crystal  theory  work of separation [J/m²]  shortest distance across the interface [Å]  contact potential difference [eV]
TiC (100) (Fm-3m) with a Ti2AlC (0001) (P6_3/mmc) overlayer  r2SCAN+rVV10  4.10  2.21  0.220
Ru (0001) (P6_3/mmc) with a TaSb2 (10-1) (C2/m) overlayer, fit 2  r2SCAN+rVV10  2.50  2.49  -0.350